crystal, space group, system, theory, remark, result
AlB2-type ZrB2, P6/mmm, -, r²SCAN + Boltzmann transport with electron-phonon scattering, this method missed its lab check, "phonon-limited resistivity at 295 K (along a) 4.70 μΩ cm; phonon-limited resistivity at 295 K (along c) 5.76 μΩ cm; phonon-limited resistivity at 295 K (from the conductivity's mean over directions) 5.00 μΩ cm; electron mean free path at 295 K, as ρλ over the phonon-limited resistivity 45.7 nm"
ZrIr, Cmcm, -, r²SCAN + Boltzmann transport, this method missed its lab check, phonon-limited resistivity at 295 K (along a) 7.33 μΩ cm; phonon-limited resistivity at 295 K (along b) 42.3 μΩ cm; phonon-limited resistivity at 295 K (along c) 14.5 μΩ cm; phonon-limited resistivity at 295 K (averaged over directions) 13.1 μΩ cm
Pt2Al3, P-3m1, -, r²SCAN + Boltzmann transport, this method missed its lab check, phonon-limited resistivity at 295 K (along a) 5.03 μΩ cm; phonon-limited resistivity at 295 K (along c) 9.16 μΩ cm; phonon-limited resistivity at 295 K (averaged over directions) 5.92 μΩ cm
RhZn, Pm-3m, -, RPBE + Boltzmann transport, the same calculation in r2SCAN missed its lab check, phonon-limited resistivity at 295 K 5.62 μΩ cm; phonon-limited resistivity at 373 K 7.27 μΩ cm; phonon-limited resistivity at 673 K 13.5 μΩ cm
InBi, P4/nmm, -, RPBE + Boltzmann transport with electron-phonon scattering, "the same calculation in r2SCAN missed its lab check; without dispersion, so weakly bound layers or chains may lie too far apart", "phonon-limited resistivity at 295 K (along a) 34.4 μΩ cm; phonon-limited resistivity at 295 K (along c) 62.5 μΩ cm; phonon-limited resistivity at 295 K (from the conductivity's mean over directions) 40.4 μΩ cm; electron mean free path at 295 K, as ρλ over the phonon-limited resistivity 7.21 nm"
CrB-type VB, Cmcm, axes c < a < b, PBEsol + Boltzmann transport with electron-phonon scattering, the same calculation in r2SCAN missed its lab check, "phonon-limited resistivity at 295 K (along a) 11.7 μΩ cm; phonon-limited resistivity at 295 K (along b) 7.74 μΩ cm; phonon-limited resistivity at 295 K (along c) 7.91 μΩ cm; phonon-limited resistivity at 295 K (from the conductivity's mean over directions) 8.80 μΩ cm; electron mean free path at 295 K, as ρλ over the phonon-limited resistivity 14.5 nm"
B2 ScCu, Pm-3m, -, r²SCAN + Boltzmann transport, this method missed its lab check, phonon-limited resistivity at 295 K 22.6 μΩ cm; phonon-limited resistivity at 373 K 28.8 μΩ cm; phonon-limited resistivity at 673 K 51.7 μΩ cm
rock-salt TaC, -, -, r²SCAN + Boltzmann transport with electron-phonon scattering, this method missed its lab check; the phonons aren't converged, "phonon-limited resistivity at 295 K 20.9 μΩ cm; electron mean free path at 295 K, as ρλ over the phonon-limited resistivity 3.34 nm"